Computed values

an extra Au atom in amorphous Ru50Ta50, relaxed from the largest voids, mean over sites by r2SCAN meta-GGA (remark: a learned potential made the glass) → Bader charge of Au (at the easiest hop's saddle) -1.07 e, Bader volume of Au (at the easiest hop's saddle) 20.2 Å³, magnetic moment of Au (at the easiest hop's saddle) 0.0 μB, distance from Au to its nearest atom (at the easiest hop's saddle) 2.54 Å